Calculated properties

According to PBEsol on r2SCAN geometries, the recoil ejection of F from the surface of (111)-oriented Si slab terminated with one H per top atom and then given 0.9 F-for-H substitutions per nm² (kick along the outward normal to the F atom, which has 1 F-Si bond to the surface and is outermost, 1.15 nm² cell at 0 K) (remark: the same calculation in r2SCAN missed its lab check on differences between elements' cohesive energies) has a ΔE for removal of neutral F to infinity (all atoms frozen) of 6.18 eV.